Calculated properties

* Al5In3 (space group Amm2): rev-vdW-DF2 (remark: doubtful: it includes the strain energy of another functional's geometry) ΔE_mix vs. P63/mmc Al and P63/mmc In 138.9 meV/atom